Calculated properties

1. a-SiO2 (4.1 OH/nm²), (benzene)(1,3-cyclohexadiene)ruthenium adsorbed on a full inhibitor layer of (dimethylamino)trimethylsilane (bound by SiMe3(NMe2) + H* → SiC3H9* + C2H7N; 2.8 per nm²), less one molecule per cell,, 1.45 nm² cell: transition-state theory on optB88-vdW//r²SCAN+rVV10 (remark: not checked against measurements; one patch of a glass that a learned potential made; the slab has a lower form; with estimated vibrations) Arrhenius parameter E_a of molecular desorption at 250 °C 0.80 eV, 150 °C rate constant for desorption as the intact molecule, as log10(k/s⁻¹) 8.4, 250 °C rate constant for desorption as the intact molecule, as log10(k/s⁻¹) 10.2, 350 °C rate constant for desorption as the intact molecule, as log10(k/s⁻¹) 11.4
2. bixbyite diindium trioxide, Na-for-In substitution, charge -1, spin 1/2, on the In site with 6 O at a mean 2.18 Å, about C1 symmetry, nucleus: In with 6 O at 2.15 to 2.22 Å, 4.54 Å from the atom with the most spin: DD-PBE0 on HSE06 geometries (remark: this charge is never the stable one; the isotropic part lacks core polarization) ¹¹⁵In isotropic hyperfine constant -29.9 MHz, anisotropic ¹¹⁵In hyperfine interaction constant b (A∥ = a + 2b) 1.24 MHz